Simulation summary

GaZr4S8 (#216) was studied in r2SCAN meta-GGA, where its mean net atomic charge of Ga from Bader analysis equals 1.21 e, its mean net atomic charge of Zr from Bader analysis equals 2.04 e and its mean net atomic charge of S from Bader analysis equals -1.17 e.

FePd4Au5 (#12) was studied in r2SCAN meta-GGA, where its mean net atomic charge of Fe from Bader analysis equals 0.84 e, its mean net atomic charge of Pd from Bader analysis equals -0.07 e and its mean net atomic charge of Au from Bader analysis equals -0.12 e.

NbFeRhPt (#47) was studied in r2SCAN meta-GGA, where its mean net atomic charge of Nb from Bader analysis equals 1.40 e, its mean net atomic charge of Fe from Bader analysis equals 0.35 e, its mean net atomic charge of Rh from Bader analysis equals -0.63 e and its mean net atomic charge of Pt from Bader analysis equals -1.13 e.

BaSr3Bi4O12 (P1) was studied in r2SCAN meta-GGA, where its mean net atomic charge of Ba from Bader analysis equals 1.58 e, its mean net atomic charge of Sr from Bader analysis equals 1.63 e, its mean net atomic charge of Bi from Bader analysis equals 2.24 e and its mean net atomic charge of O from Bader analysis equals -1.29 e.

CrB-type YGe (Cmcm) was studied in r2SCAN meta-GGA, where its mean net atomic charge of Y from Bader analysis equals 1.53 e and its mean net atomic charge of Ge from Bader analysis equals -1.53 e.

LuGe2 (Cmcm) was studied in r2SCAN meta-GGA, where its mean net atomic charge of Lu from Bader analysis equals 1.58 e and its mean net atomic charge of Ge from Bader analysis equals -0.79 e.

Within r2SCAN meta-GGA, MgPd7Se2 (#139) is found to have a mean net atomic charge of Mg from Bader analysis of 1.62 e, a mean net atomic charge of Pd from Bader analysis of -0.19 e and a mean net atomic charge of Se from Bader analysis of -0.16 e.

Within r2SCAN meta-GGA, orthorhombic perovskite gadolinium orthogallate is found to have a mean net atomic charge of Gd from Bader analysis of 2.17 e, a mean net atomic charge of Ga from Bader analysis of 1.99 e and a mean net atomic charge of O from Bader analysis of -1.39 e.

SrAg3Cd2 (P6/mmm) was studied in r2SCAN meta-GGA, where its mean net atomic charge of Sr from Bader analysis equals 1.40 e, its mean net atomic charge of Ag from Bader analysis equals -0.39 e and its mean net atomic charge of Cd from Bader analysis equals -0.11 e.

Within r2SCAN meta-GGA, La3IrAg (Pnma) is found to have a mean net atomic charge of La from Bader analysis of 1.19 e, a mean net atomic charge of Ir from Bader analysis of -2.10 e and a mean net atomic charge of Ag from Bader analysis of -1.46 e.

Within r2SCAN meta-GGA, K2RuOF4 (#55) is found to have a mean net atomic charge of K from Bader analysis of 0.90 e, a mean net atomic charge of Ru from Bader analysis of 2.03 e, a mean net atomic charge of O from Bader analysis of -0.92 e and a mean net atomic charge of F from Bader analysis of -0.73 e.

Within r2SCAN meta-GGA, YbHg2 (#191) is found to have a mean net atomic charge of Yb from Bader analysis of 1.40 e and a mean net atomic charge of Hg from Bader analysis of -0.70 e.